Formula	Symmetry	Case	Method	Lowest optical phonon frequency at Γ (imaginary shown as negative) [1/cm]
Pt5In	#189	(0001) plane strained biaxially by +0.8%	PBEsol	65.15
CaAgSeBr	#166	-	SevenNet-0+D3(BJ) (machine-learned potential)	37.42